Formula	Symmetry	Theory	Calculated band-gap energy [eV]
LuMgAl	P-62m	r2SCAN	0.00